Calculated properties

| compound | space group | functional | result |
|---|---|---|---|
| ordered Hg0.25Zn0.75Se0.75Te0.25 | Pm | DFT-PBEsol | shear modulus (Hill average) 22.17 GPa; Young's modulus (Hill average) 58.81 GPa; Poisson's ratio (Hill average) 0.326 |
| As11Ga6In6P | Amm2 | DFT-HSE06 | shear modulus (Hill average) 28.24 GPa; Young's modulus (Hill average) 73.15 GPa; energy of mixing from InGaP2 and InGaAs2 in the Cmmm structure 1.954 meV/atom; Poisson's ratio (Hill average) 0.295; Vickers hardness (empirical estimate) 4.264 GPa; longitudinal speed of sound in a polycrystal 4.372 km/s |
| InAlSe2 | R3m | DFT-r2SCAN | shear modulus (Hill average) 28.37 GPa; Young's modulus (Hill average) 71.25 GPa; elastic constant C11 94.45 GPa; elastic constant C12 32.73 GPa; elastic constant C13 23.92 GPa; elastic constant C33 88.48 GPa |
| Al2B2P3Sb | R3m | PET-OMat-S (machine-learned potential) | shear modulus (Hill average) 60.71 GPa; Young's modulus (Hill average) 150.1 GPa; elastic constant C11 171.9 GPa; elastic constant C12 49.84 GPa; elastic constant C13 46.88 GPa; elastic constant C33 229.1 GPa |
| Fe4Ni7Pt3 | P4/mmm | SevenNet-0 (machine-learned potential) | shear modulus (Hill average) 56.26 GPa; Young's modulus (Hill average) 154.2 GPa; elastic constant C11 304.3 GPa; elastic constant C12 109.2 GPa; elastic constant C13 180.7 GPa; elastic constant C33 241.2 GPa |
| GaIn4BP6 | Cm | PET-MAD-S 1.6+D3(BJ) (machine-learned potential) | shear modulus (Hill average) 36.36 GPa; Young's modulus (Hill average) 94.36 GPa; highest zone-centre vibration of the computed cell 652.7 cm⁻¹; Poisson's ratio (Hill average) 0.298; Vickers hardness (empirical estimate) 5.490 GPa; longitudinal speed of sound in a polycrystal 5.233 km/s |
| Cu2GeS2Te | Imm2 | PET-OMat-S (machine-learned potential) | shear modulus (Hill average) 30.19 GPa; Young's modulus (Hill average) 78.19 GPa; Poisson's ratio (Hill average) 0.295; longitudinal speed of sound in a polycrystal 4.520 km/s; transverse speed of sound in a polycrystal 2.438 km/s; elastic Debye temperature 292.2 K |
| Al6AsP5 | C2 | PET-OMAD-S (machine-learned potential) | shear modulus (Hill average) 41.44 GPa; Young's modulus (Hill average) 106.0 GPa; highest zone-centre vibration of the computed cell 430.0 cm⁻¹; Poisson's ratio (Hill average) 0.279; Vickers hardness (empirical estimate) 6.258 GPa; longitudinal speed of sound in a polycrystal 7.207 km/s |
| SrCa2Ni9 | R-3m | SevenNet-l3i5 (machine-learned potential) | shear modulus (Hill average) 45.09 GPa; Young's modulus (Hill average) 117.9 GPa; elastic constant C11 154.2 GPa; elastic constant C12 73.06 GPa; elastic constant C13 70.50 GPa; elastic constant C33 183.6 GPa |
| Nb2O6V | C2/m | SevenNet-l3i5 (machine-learned potential) | shear modulus (Hill average) 47.95 GPa; Young's modulus (Hill average) 124.0 GPa; highest zone-centre vibration of the computed cell 762.7 cm⁻¹; Poisson's ratio (Hill average) 0.293; longitudinal speed of sound in a polycrystal 5.929 km/s; transverse speed of sound in a polycrystal 3.206 km/s |
| InO4W | I4_1/a | CHGNet 0.3.0 (machine-learned potential) | shear modulus (Hill average) 44.54 GPa; Young's modulus (Hill average) 121.2 GPa; elastic constant C11 159.9 GPa; elastic constant C12 127.7 GPa; elastic constant C13 121.8 GPa; elastic constant C33 270.2 GPa |
| ordered ZrSe1.75S0.25 | R3m | GFN1-xTB (tight binding) | shear modulus (Hill average) 14.26 GPa; Young's modulus (Hill average) 36.24 GPa; energy of mixing from ZrS2 and ZrSe2 in the Fd-3m structure -13.71 meV/atom; Poisson's ratio (Hill average) 0.270; longitudinal speed of sound in a polycrystal 2.999 km/s; transverse speed of sound in a polycrystal 1.683 km/s |